First-principles data

Formula, Symmetry, System, Method, Remark, Result
ordered Ga0.125Al0.875N, "Cm, #8", "interstitial arsenic (As_i), alloy with ordered site occupancies", DD-RSH-CAM, this charge state isn't settled, "shortest As–N bond length, q = +5 1.76 Å; shortest As–N bond length, q = +3 1.86 Å; shortest As–N bond length, q = 0 1.76 Å; shortest As–N bond length, q = -1 1.84 Å"
α-Si3N4, -, interstitial arsenic (As_i), r2SCAN, -, "shortest As–N bond length, q = +3 2.00 Å; shortest As–N bond length, q = +2 1.98 Å; shortest As–N bond length, q = +1 2.00 Å; shortest As–N bond length, q = 0 2.01 Å; shortest As–N bond length, q = -1 2.03 Å; shortest As–Si bond length, q = -2 2.54 Å"